{"formula": "monoclinic AgNaRbSb", "sg": "P2₁/m", "case": "neutral Rbᵢ center, periodic cell with 32 atoms", "xc": "DFT-HSE06", "calculated widest gap in the density of states around EF [eV]": 1.069, "calculated E_LUMO − E_HOMO [eV]": 0.000}